Calculated properties

Calculations on the (0001) surface of HfTa2Nb2 in R-3m (9.5 Å film) with r2SCAN yield a mean nearest-neighbour (NN) spacing of 2.759 Å, a height difference between the highest and lowest nuclei in the film of 7.883 Å and a minimum nearest-neighbour distance of 2.625 Å. With r2SCAN, we obtain for a neutral W monovacancy (V_W) (site 5 of 5) in CrN6W5 in P3m1, trigonal (48 atoms per supercell) a mean outward relaxation of the nearest neighbours around the defect of 0.037 Å and a largest displacement magnitude among host-lattice atoms of 0.250 Å. With LDA, we obtain for a neutral In monovacancy (V_In) in CuIn2MnS4 in I-42m, tetragonal (32-atom cell, chemical potentials of the pure elements) (remark: doubtful: it includes the strain energy of another functional's geometry) a formation energy E_f of 0.18 eV. With MACE-MPA-0 (machine-learned potential), we obtain for BaMgCuAs2 in I-4m2 a polycrystalline shear modulus in the Voigt-Reuss-Hill approximation of 16.47 GPa, a Young's modulus E in the Hill approximation of 43.44 GPa, a stiffness matrix element C11 of 89.66 GPa, a stiffness matrix element C12 of 21.36 GPa, a stiffness matrix element C13 of 33.49 GPa and a stiffness matrix element C33 of 36.80 GPa.